Computed values

SnGe5C2 in R3m, no. 160 was studied in PET-MAD-S 1.6 (machine-learned potential), where its atomic volume equals 18.7 Å³ per atom. TiNbMoSi in P4mm (on the lattice of TiNbMoGa) was studied in r²SCAN, where its ab-plane electron-phonon resistivity at room temperature equals 38.39 micro-ohm cm, its ρph(300 K) along c equals 55.77 micro-ohm cm, its electron-phonon coupling constant λ equals 0.609 and its average distance an electron travels between collisions at room temperature equals 3.108 nm. In2Sc2BN5 in R3m, no. 160 was studied in r²SCAN, where its lowest zone-center optical phonon frequency (negative if imaginary) equals -578.9 cm⁻¹. Within HSE06, D019 Ir3Mo ((0001) biaxial strain, ε = +1.5%) is found to have a lowest zone-center optical phonon frequency (negative if imaginary) of 97.43 cm⁻¹.